Calculated properties

Q: What does harmonic transition-state theory on r2SCAN+rVV10//rev-vdW-DF2 give for the reaction CCHCH(O)CHCC* + O* → CCHCH(O)CCC* + OH* on the Ru(101̄1) surface (remark: the same calculation in rev-vdW-DF2 missed its lab check on barriers; the barrier may be too low, as DFT didn't follow the whole path)?
A: The log10 k_fwd (s⁻¹ per site, unit coverages) at 200 °C is -4.9, the log10 k_fwd (s⁻¹ per site, unit coverages) at 300 °C is -1.7, the log10 k_fwd (s⁻¹ per site, unit coverages) at 400 °C is 0.6 and the log10 of the reverse rate coefficient in s⁻¹ per surface site at 300 °C, for unit coverages of the reacting species is 5.1.

Q: What does harmonic transition-state theory on RPBE//rev-vdW-DF2 give for CH₃CCH₂(ads) → CH₃CCH(ads) + H(ads) on NiSi(111) with mixed Ni/Si termination?
A: The log10 of the forward rate constant in s⁻¹ at 200 °C is -0.3, the log10 of the forward rate constant in s⁻¹ at 300 °C is 2.1, the log10 of the forward rate constant in s⁻¹ at 400 °C is 3.9 and the log10 of the reverse rate coefficient in s⁻¹ per surface site at 300 °C, for unit coverages of the reacting species is 1.9.

Q: What does harmonic transition-state theory on rev-vdW-DF2 give for the reaction Ti(N(CH3)2)2(C2H5)Cl* → Ti(N(CH3)2)2(C2H4)Cl* + H* on Al-terminated Al3Ti(110) (remark: this method missed its lab check on barriers; further bonds break past the saddle)?
A: The log10 of the forward rate constant in s⁻¹ at 200 °C is 8.0, the log10 of the forward rate constant in s⁻¹ at 300 °C is 8.8, the log10 of the forward rate constant in s⁻¹ at 400 °C is 9.4 and the log10 of the reverse rate coefficient in s⁻¹ per surface site at 300 °C, for unit coverages of the reacting species is 11.8.

Task: estimate the harmonic transition-state theory on RPBE//rev-vdW-DF2 result for Br transfer to the surface (TiBr₄* → TiBr₃* + Br*) on the Si-terminated C54-TiSi₂(111) slab with a preadsorbed Si adlayer of 8.8 atoms nm⁻² (1.36 nm² cell) (remark: may be too fast, as any rise to the separated fragments isn't counted; the reactant is unbound in this method, so this means little).
Answer: log10 of the forward rate constant in s⁻¹ at 200 °C 7.9, log10 of the forward rate constant in s⁻¹ at 300 °C 8.7 and log10 of the forward rate constant in s⁻¹ at 400 °C 9.3

Q: What does harmonic transition-state theory on optB88-vdW//rev-vdW-DF2 give for the dissociation of SiBr₂Cl* into SiBrCl* and Br* on Si-terminated hexagonal MoSi₂(101̄1) (remark: the same calculation in rev-vdW-DF2 missed its lab check on barriers; the surface itself rearranges)?
A: The log10 of the forward rate constant in s⁻¹ at 200 °C is 11.4, the log10 of the forward rate constant in s⁻¹ at 300 °C is 11.6, the log10 of the forward rate constant in s⁻¹ at 400 °C is 11.8 and the log10 of the reverse rate coefficient in s⁻¹ per surface site at 300 °C, for unit coverages of the reacting species is 3.8.

Q: What does harmonic transition-state theory on r2SCAN+rVV10//rev-vdW-DF2 give for the reaction CH2C(O)CHN(CH2)CH2O* → CH2N(CH2)CHC(CH2)O* + O* on Cu(111) (remark: the same calculation in rev-vdW-DF2 missed its lab check on barriers)?
A: The log10 of the forward rate constant in s⁻¹ at 200 °C is 5.8, the log10 of the forward rate constant in s⁻¹ at 300 °C is 7.0, the log10 of the forward rate constant in s⁻¹ at 400 °C is 7.8 and the log10 of the reverse rate coefficient in s⁻¹ per surface site at 300 °C, for unit coverages of the reacting species is 10.3.

Q: What does harmonic transition-state theory on r2SCAN+rVV10//rev-vdW-DF2 give for the reaction Ti(CH3)Cl3* → TiCl3* + CH3* on N/Ti-terminated TiN(100) (remark: the same calculation in rev-vdW-DF2 missed its lab check on barriers)?
A: The log10 of the forward rate constant in s⁻¹ at 200 °C is -3.8, the log10 of the forward rate constant in s⁻¹ at 300 °C is -0.7, the log10 of the forward rate constant in s⁻¹ at 400 °C is 1.4, the log10 of the reverse rate coefficient in s⁻¹ per surface site at 300 °C, for unit coverages of the reacting species is 5.8 and the log10 of the reaction probability per incident gas molecule at 300 °C is 0.0.

Q: What does harmonic transition-state theory on r2SCAN+rVV10//rev-vdW-DF2 give for the reaction Al(CH3)3* → Al(CH3)2* + CH3* on Al-terminated θ-CuAl2(001) precovered with 4.1 CH3 per nm² (1.46 nm² cell) (remark: the same calculation in rev-vdW-DF2 missed its lab check on clean surfaces' barriers; the surface itself rearranges; the saddle has no imaginary mode on a rigid slab; may be too fast, as any rise to the separated fragments isn't counted)?
A: The log10 of the forward rate constant in s⁻¹ at 200 °C is 10.5, the log10 of the forward rate constant in s⁻¹ at 300 °C is 10.7 and the log10 of the forward rate constant in s⁻¹ at 400 °C is 10.8.

Q: What does harmonic transition-state theory on RPBE//rev-vdW-DF2 give for the reaction CH3CH2CH* → CH3CH2C* + H* on Mo(321)?
A: The log10 of the forward rate constant in s⁻¹ at 200 °C is 9.1, the log10 of the forward rate constant in s⁻¹ at 300 °C is 9.7, the log10 of the forward rate constant in s⁻¹ at 400 °C is 10.2 and the log10 of the reverse rate coefficient in s⁻¹ per surface site at 300 °C, for unit coverages of the reacting species is 3.2.

Q: What does harmonic transition-state theory on r2SCAN+rVV10//rev-vdW-DF2 give for the reaction HI* + Cl* → HCl* + I* on Co(0001) (remark: the same calculation in rev-vdW-DF2 missed its lab check on barriers)?
A: The log10 k_fwd (s⁻¹ per site, unit coverages) at 200 °C is 11.7, the log10 k_fwd (s⁻¹ per site, unit coverages) at 300 °C is 11.8, the log10 k_fwd (s⁻¹ per site, unit coverages) at 400 °C is 11.9 and the log10 of the reverse rate coefficient in s⁻¹ per surface site at 300 °C, for unit coverages of the reacting species is 9.1.

Q: What does harmonic transition-state theory on RPBE//rev-vdW-DF2 give for the reaction TiCpCl2* → TiCl2* + (Cp)* on Al-terminated γ-TiAl(110) (remark: may include the slab's own magnetism)?
A: The log10 of the forward rate constant in s⁻¹ at 200 °C is -0.7, the log10 of the forward rate constant in s⁻¹ at 300 °C is 1.8, the log10 of the forward rate constant in s⁻¹ at 400 °C is 3.6 and the log10 of the reverse rate coefficient in s⁻¹ per surface site at 300 °C, for unit coverages of the reacting species is 6.2.

Q: What does harmonic transition-state theory on RPBE//rev-vdW-DF2 give for Ta(NH₂)Br₂* + H* → Ta(NH₂)Br* + HBr* on the N-terminated ε-TaN(101̄1) surface (remark: no saddle, and the path may rise further)?
A: The log10 k_fwd (s⁻¹ per site, unit coverages) at 200 °C is -18.7, the log10 k_fwd (s⁻¹ per site, unit coverages) at 300 °C is -13.0, the log10 k_fwd (s⁻¹ per site, unit coverages) at 400 °C is -9.0 and the log10 of the reverse rate coefficient in s⁻¹ per surface site at 300 °C, for unit coverages of the reacting species is 3.4.

Task: estimate the harmonic transition-state theory on r2SCAN+rVV10//rev-vdW-DF2 result for the reaction AlI* + H* → Al* + HI* on Al/Rh-terminated RhAl(110) (remark: the same calculation in rev-vdW-DF2 missed its lab check on barriers; probably too high; only an estimate, as no saddle converged).
Answer: log10 k_fwd (s⁻¹ per site, unit coverages) at 200 °C -14.2, log10 k_fwd (s⁻¹ per site, unit coverages) at 300 °C -9.1, log10 k_fwd (s⁻¹ per site, unit coverages) at 400 °C -5.6 and log10 of the reverse rate coefficient in s⁻¹ per surface site at 300 °C, for unit coverages of the reacting species 8.4

Task: estimate the harmonic transition-state theory on RPBE//rev-vdW-DF2 result for the reaction chain-C6* → 2 CCC* on Rh(211) (chain-C6: a chain of bare carbon atoms).
Answer: log10 of the forward rate constant in s⁻¹ at 200 °C -1.1, log10 of the forward rate constant in s⁻¹ at 300 °C 1.5, log10 of the forward rate constant in s⁻¹ at 400 °C 3.3 and log10 of the reverse rate coefficient in s⁻¹ per surface site at 300 °C, for unit coverages of the reacting species -0.2

Q: What does harmonic transition-state theory on rev-vdW-DF2 give for SiHN(CH₃)₂* → N(CH₃)₂* + SiH* on Co/Si-terminated CoSi(100) (remark: this method missed its lab check on barriers)?
A: The log10 of the forward rate constant in s⁻¹ at 200 °C is 3.4, the log10 of the forward rate constant in s⁻¹ at 300 °C is 5.2, the log10 of the forward rate constant in s⁻¹ at 400 °C is 6.4 and the log10 of the reverse rate coefficient in s⁻¹ per surface site at 300 °C, for unit coverages of the reacting species is 5.8.

Q: What does harmonic transition-state theory on rev-vdW-DF2 give for the dissociation of adsorbed Mo(NH)F₅ into adsorbed Mo(NH)F₄ and F on Mo/N-terminated β-Mo₂N(001) (remark: this method missed its lab check on barriers)?
A: The log10 of the forward rate constant in s⁻¹ at 200 °C is 8.8, the log10 of the forward rate constant in s⁻¹ at 300 °C is 9.3, the log10 of the forward rate constant in s⁻¹ at 400 °C is 9.7 and the log10 of the reverse rate coefficient in s⁻¹ per surface site at 300 °C, for unit coverages of the reacting species is -9.3.

Q: What does harmonic transition-state theory on optB88-vdW//rev-vdW-DF2 give for the dissociation step CCC(ad) → C2(ad) + C(ad) on δ-Ni₂Si(100) with nickel termination (unit cell with b < a < c) (remark: the same calculation in rev-vdW-DF2 missed its lab check on barriers; the surface itself rearranges)?
A: The log10 of the forward rate constant in s⁻¹ at 200 °C is -2.5, the log10 of the forward rate constant in s⁻¹ at 300 °C is 0.3, the log10 of the forward rate constant in s⁻¹ at 400 °C is 2.2 and the log10 of the reverse rate coefficient in s⁻¹ per surface site at 300 °C, for unit coverages of the reacting species is 1.9.

Q: What does harmonic transition-state theory on r2SCAN+rVV10//rev-vdW-DF2 give for Co(CO)₃(NO)* → Co(CO)₃* + NO* on Al/Co-terminated CoAl(110) (remark: the same calculation in rev-vdW-DF2 missed its lab check on barriers; the program warned about an electronic state; no saddle was found on the path; the slab's lower magnetic state isn't used)?
A: The log10 of the forward rate constant in s⁻¹ at 200 °C is 12.3, the log10 of the forward rate constant in s⁻¹ at 300 °C is 12.5, the log10 of the forward rate constant in s⁻¹ at 400 °C is 12.7, the log10 of the reverse rate coefficient in s⁻¹ per surface site at 300 °C, for unit coverages of the reacting species is 4.9 and the log10 of the reaction probability per incident gas molecule at 300 °C is 0.0.

Task: estimate the harmonic transition-state theory on rev-vdW-DF2 result for the reaction Al(CH3CH(CH2)CH3)3* → Al(CH3CH(CH2)CH3)2* + CH3CH(CH2)CH3* on Al/Ni-terminated NiAl(110) precovered with 12.2 Al per nm² (1.64 nm² cell) (remark: this method missed its lab check on clean surfaces' barriers; may be too fast, as any rise to the separated fragments isn't counted).
Answer: log10 of the forward rate constant in s⁻¹ at 200 °C 12.5, log10 of the forward rate constant in s⁻¹ at 300 °C 12.6, log10 of the forward rate constant in s⁻¹ at 400 °C 12.6 and log10 of the reaction probability per incident gas molecule at 300 °C 0.0

Q: What does harmonic transition-state theory on RPBE//rev-vdW-DF2 give for SiH₄* dissociation to SiH₃* + H* over the Ru/Si-terminated CsCl-type RuSi(110) slab (remark: it probably has a faster way to split)?
A: The log10 of the forward rate constant in s⁻¹ at 200 °C is 9.6, the log10 of the forward rate constant in s⁻¹ at 300 °C is 10.3, the log10 of the forward rate constant in s⁻¹ at 400 °C is 10.8, the log10 of the reverse rate coefficient in s⁻¹ per surface site at 300 °C, for unit coverages of the reacting species is 10.0 and the log10 of the reaction probability per incident gas molecule at 300 °C is 0.0.

Q: What does harmonic transition-state theory on rev-vdW-DF2 give for the reaction CH3NH2* → CH2NH2* + H* on Si-terminated ZrSi2(021) (axes c < a < b) (remark: this method missed its lab check on barriers)?
A: The log10 of the forward rate constant in s⁻¹ at 200 °C is 1.5, the log10 of the forward rate constant in s⁻¹ at 300 °C is 3.4, the log10 of the forward rate constant in s⁻¹ at 400 °C is 4.7, the log10 of the reverse rate coefficient in s⁻¹ per surface site at 300 °C, for unit coverages of the reacting species is -2.8 and the log10 of the reaction probability per incident gas molecule at 300 °C is -4.7.

Task: estimate the harmonic transition-state theory on rev-vdW-DF2 result for cyclo[CH(O)CHCH₂CHCHCH](ads) + O(ads) → cyclo[CH(O)CHCHCHCHCH](ads) + OH(ads) on Ir(111) (remark: this method missed its lab check on barriers).
Answer: log10 k_fwd (s⁻¹ per site, unit coverages) at 200 °C -1.7, log10 k_fwd (s⁻¹ per site, unit coverages) at 300 °C 1.0, log10 k_fwd (s⁻¹ per site, unit coverages) at 400 °C 2.9 and log10 of the reverse rate coefficient in s⁻¹ per surface site at 300 °C, for unit coverages of the reacting species 0.4

Q: What does harmonic transition-state theory on r2SCAN+rVV10//rev-vdW-DF2 give for *Ni(CO)₄ → *Ni(CO)₃ + *CO on the Si-terminated (111) facet of NiSi₂ (remark: the same calculation in rev-vdW-DF2 missed its lab check on barriers)?
A: The log10 of the forward rate constant in s⁻¹ at 200 °C is 7.6, the log10 of the forward rate constant in s⁻¹ at 300 °C is 8.3, the log10 of the forward rate constant in s⁻¹ at 400 °C is 8.8, the log10 of the reverse rate coefficient in s⁻¹ per surface site at 300 °C, for unit coverages of the reacting species is 6.1 and the log10 of the reaction probability per incident gas molecule at 300 °C is -4.4.

Q: What does harmonic transition-state theory on rev-vdW-DF2 give for the reaction CNH* → CN* + H* on Al/Sc-terminated Al3Sc(111) (remark: this method missed its lab check on barriers)?
A: The log10 of the forward rate constant in s⁻¹ at 200 °C is 5.2, the log10 of the forward rate constant in s⁻¹ at 300 °C is 6.8 and the log10 of the forward rate constant in s⁻¹ at 400 °C is 7.9.

Task: estimate the harmonic transition-state theory on RPBE//rev-vdW-DF2 result for AlCl₂(ads) → AlCl(ads) + Cl(ads) on IrAl(110) with mixed Al/Ir termination.
Answer: log10 of the forward rate constant in s⁻¹ at 200 °C 9.0, log10 of the forward rate constant in s⁻¹ at 300 °C 9.6, log10 of the forward rate constant in s⁻¹ at 400 °C 10.0 and log10 of the reverse rate coefficient in s⁻¹ per surface site at 300 °C, for unit coverages of the reacting species 11.0

Task: estimate the harmonic transition-state theory on optB88-vdW//rev-vdW-DF2 result for the reaction cyclo[CCHCHCHCHCH]* → cyclo[CCHCHCCHCH]* + H* on W(110) (remark: the same calculation in rev-vdW-DF2 missed its lab check on barriers).
Answer: log10 of the forward rate constant in s⁻¹ at 200 °C 3.1, log10 of the forward rate constant in s⁻¹ at 300 °C 4.8, log10 of the forward rate constant in s⁻¹ at 400 °C 6.0 and log10 of the reverse rate coefficient in s⁻¹ per surface site at 300 °C, for unit coverages of the reacting species 4.1

Task: estimate the harmonic transition-state theory on optB88-vdW//rev-vdW-DF2 result for the reaction Mo(cyclo[CCHCHCHCH])(Cp)* → Mo(Cp)* + cyclo[CCHCHCHCH]* on Si-terminated Mo3Si(110) (remark: the same calculation in rev-vdW-DF2 missed its lab check on barriers).
Answer: log10 of the forward rate constant in s⁻¹ at 200 °C 3.6, log10 of the forward rate constant in s⁻¹ at 300 °C 5.3, log10 of the forward rate constant in s⁻¹ at 400 °C 6.4 and log10 of the reverse rate coefficient in s⁻¹ per surface site at 300 °C, for unit coverages of the reacting species 2.4

Q: What does harmonic transition-state theory on r2SCAN+rVV10//rev-vdW-DF2 give for SiFI* -> SiI* + F* on IrSi(011) with Si termination, in the b < a < c setting (remark: the same calculation in rev-vdW-DF2 missed its lab check on barriers)?
A: The log10 of the forward rate constant in s⁻¹ at 200 °C is 6.4, the log10 of the forward rate constant in s⁻¹ at 300 °C is 7.5 and the log10 of the forward rate constant in s⁻¹ at 400 °C is 8.3.